Cs3U3SnS8 (R-3m) by r2SCAN+rVV10 → per-atom electron population of the occupied Cs(5p) states 6.0, EF-referenced center of mass of the occupied Cs 5p partial DOS -9.77 eV, per-atom electron population of the occupied U(6d) states 2.2, per-atom electron population of the occupied U(5f) states 2.9, EF-referenced center of mass of the occupied U 5f partial DOS -0.94 eV, per-atom electron population of the occupied Sn(5s) states 1.9
KTi(SO4)2·H2O (P2_1/m) by r2SCAN+U → per-atom electron population of the occupied S(3p) states 1.2, centroid of the occupied S 3p PDOS (E_VBM = 0) -8.02 eV, per-atom electron population of the occupied O(2p) states 4.9, centroid of the occupied O 2p PDOS (E_VBM = 0) -4.91 eV